amorphous SiO2 with 4.1 OH per nm², (cyclopentadienyl)tris(dimethylamido)hafnium adsorbed on a full inhibitor layer of benzotriazole (bound by benzotriazole + OH* → C6H4N3* + H2O; 2.1 per nm²), less one molecule per cell,, 1.45 nm² cell, gas at 10 Pa / transition-state theory on r2SCAN+rVV10 (remark: not checked against measurements; one patch of a glass that a learned potential made; the reference layer relaxed to a lower form; the slab has a lower form; with estimated vibrations) / log10(equilibrium coverage) of the molecularly adsorbed species at 250 °C, as a fraction of sites and with reactions neglected -6.9
amorphous Si3N4 with 4.3 NH2 and 4.3 NH per nm², carrying the product of N-H* + Mo(NtBu)2(NMe2)2 → N-Mo(NtBu)2(NMe2)* + HNMe2, H2 adsorbed, at a gas pressure of 10 Pa, in a 2.33 nm² simulation cell / transition-state theory on HSE06-D3(BJ)//r2SCAN+rVV10 (remark: not checked against measurements; one patch of a glass that a learned potential made; the slab has a lower form) / log10(equilibrium coverage) of the molecularly adsorbed species at 250 °C, as a fraction of sites and with reactions neglected -7.5
bare Ru(10-10), H2 adsorbed, 0.92 nm² cell, gas at 10 Pa / transition-state theory on r2SCAN+rVV10 (remark: r2SCAN+rVV10's magnetism here may be an artefact; the adsorbed molecule has a nearly broken bond) / log10(equilibrium coverage) of the molecularly adsorbed species at 250 °C, as a fraction of sites and with reactions neglected -2.7
bare W(110) slab, methoxo(methyl)bis(methylcyclopentadienyl)hafnium adsorbed on a full inhibitor layer of acetic acid (bound by AcOH → C2H3O2* + ½ H2; 7.4 per nm²), at a gas pressure of 10 Pa, in a 1.48 nm² simulation cell / transition-state theory on r2SCAN+rVV10 (remark: not checked against measurements; with estimated vibrations) / log10(equilibrium coverage) of the molecularly adsorbed species at 250 °C, as a fraction of sites and with reactions neglected -9.5
amorphous Al2O3 with 7.2 F per nm², RuO4 adsorbed, 1.11 nm² cell, gas at 10 Pa / transition-state theory on HSE06-D3(BJ)//r2SCAN+rVV10 (remark: not checked against measurements; one patch of a glass that a learned potential made; the slab has a lower form) / log10(equilibrium coverage) of the molecularly adsorbed species at 250 °C, as a fraction of sites and with reactions neglected -4.1
OH-terminated amorphous HfO2 (6.7 OH nm⁻²), butanoic acid adsorbed, at a gas pressure of 10 Pa, in a 1.19 nm² simulation cell / transition-state theory on ωB97M-V//r2SCAN+rVV10 (remark: not checked against measurements; one patch of a glass that a learned potential made) / log10(equilibrium coverage) of the molecularly adsorbed species at 250 °C, as a fraction of sites and with reactions neglected -0.1
bare Mo(110) slab, tetrakis(dimethylamido)molybdenum adsorbed on a full inhibitor layer of aniline (bound by aniline → C6H6N* + ½ H2; 2.6 per nm²), less one molecule per cell,, at a gas pressure of 10 Pa, in a 1.54 nm² simulation cell / transition-state theory on optB88-vdW//r2SCAN+rVV10 (remark: not checked against measurements; its electronic state is in doubt; with estimated vibrations) / log10(equilibrium coverage) of the molecularly adsorbed species at 250 °C, as a fraction of sites and with reactions neglected -5.0